Calculated properties

| crystal | case | method | remark | result |
|---|---|---|---|---|
| an O vacancy near the interface of Al2O3 on In-terminated InAs(001) | 0.4 Å into the amorphous Al2O3 from interface 1, the upper cation-terminated (001) face of InAs against Al2O3, total charge 0, reaction: the O vacancy + H2 → 2 H on its cations | RPBE + transition-state theory with a kT/h prefactor | one path at one site in one model; the H2 is bound to the site; an end point may not be fully relaxed; may include a change elsewhere in the stack; not checked against measurements | decadic logarithm of the ZPVE-corrected rate constant of the reverse reaction in s⁻¹ at 125 °C 3.3; decadic logarithm of the ZPVE-corrected rate constant of the reverse reaction in s⁻¹ at 400 °C 7.4 |
| a Ge dangling bond (backed by two Ge and one Si) near the interface of SiO2 on relaxed Si0.25Ge0.75(001) | 0.5 Å into the Si0.25Ge0.75 from interface 2, total charge 0, reaction: Ge• + H2O → Ge-OH + H | HISS + transition-state theory with a kT/h prefactor | one path at one site in one model; the bonds that change differ from those named; the released atom ends up bonded, not free; may include a change elsewhere in the stack; not checked against measurements | decadic logarithm of the ZPVE-corrected rate constant of the reverse reaction in s⁻¹ at 125 °C 1.1 |
| near-interface O dangling bond bonded to two Al for a-Al2O3 on 1L-MoS2 | 1.7 Å into the amorphous Al2O3 from interface 1, total charge 0, reaction: O-H + H′2 → O-H′ + HH′ | HISS + transition-state theory with a kT/h prefactor | one path at one site in one model; an end point may not be fully relaxed; not checked against measurements | decadic logarithm of the ZPVE-corrected rate constant of the reverse reaction in s⁻¹ at 125 °C -2.3; decadic logarithm of the ZPVE-corrected rate constant of the reverse reaction in s⁻¹ at 400 °C 4.2 |
| near-interface oxygen vacancy in a-Al2O3/a-SiO2 | 2.1 Å into the amorphous Al2O3 from interface 1, total charge +2, reaction: H in the O vacancy + H on a nearby anion → the vacancy + H2 | HSE06 + transition-state theory with a kT/h prefactor | one path at one site in one model; an end point may not be fully relaxed; may include a change elsewhere in the stack; not checked against measurements | decadic logarithm of the ZPVE-corrected rate constant of the reverse reaction in s⁻¹ at 125 °C 0.1; decadic logarithm of the ZPVE-corrected rate constant of the reverse reaction in s⁻¹ at 400 °C 5.6 |
| Si•(Si₂Ge) dangling bond near the HfO2/SiO2/Si0.75Ge0.25(001) interface with the Si0.75Ge0.25 held to the Si in-plane lattice | 0.4 Å into the Si0.75Ge0.25 from interface 1, the upper (001) face of Si0.75Ge0.25 against SiO2, total charge 0, reaction: Si-H + H2O → Si-OH + H2 | HISS + transition-state theory with a kT/h prefactor | one path at one site in one model; the products have a lower arrangement; not checked against measurements | decadic logarithm of the ZPVE-corrected rate constant of the reverse reaction in s⁻¹ at 125 °C -7.6; decadic logarithm of the ZPVE-corrected rate constant of the reverse reaction in s⁻¹ at 400 °C 1.0 |
| O3≡Si• dangling bond near the SiO2/Si(001) interface | 3.1 Å into the amorphous SiO2 from interface 1, total charge 0, reaction: Si• + H2O → Si-OH + H | HISS + transition-state theory with a kT/h prefactor | one path at one site in one model; the bonds that change differ from those named; the released atom ends up bonded, not free; not checked against measurements | decadic logarithm of the ZPVE-corrected rate constant of the reverse reaction in s⁻¹ at 125 °C -8.0; decadic logarithm of the ZPVE-corrected rate constant of the reverse reaction in s⁻¹ at 400 °C 0.8 |
| N vacancy near the interface of SiO2 on the polar faces of Al0.25Ga0.75N | 5.9 Å into the Al0.25Ga0.75N from interface 2, the N face, (000-1), of Al0.25Ga0.75N against SiO2, total charge +1, reaction: the N vacancy + H2 → 2 H on its cations | HSE06 + transition-state theory with a kT/h prefactor | one path at one site in one model; the H2 is bound to the site; not checked against measurements | decadic logarithm of the ZPVE-corrected rate constant of the reverse reaction in s⁻¹ at 125 °C -14.9; decadic logarithm of the ZPVE-corrected rate constant of the reverse reaction in s⁻¹ at 400 °C -3.3 |
| Si dangling-bond defect of the Si_2O≡Si type near the interface of Al2O3 on Si(001) | 0.6 Å into the Si from interface 1, the upper (001) face of Si against Al2O3, total charge +1, reaction: Si-H → bare Si + H in a nearby bond | HISS + transition-state theory with a kT/h prefactor | one path at one site in one model; the same calculation in HSE06 missed its lab check | decadic logarithm of the ZPVE-corrected rate constant of the reverse reaction in s⁻¹ at 125 °C 3.2; decadic logarithm of the ZPVE-corrected rate constant of the reverse reaction in s⁻¹ at 400 °C 7.4 |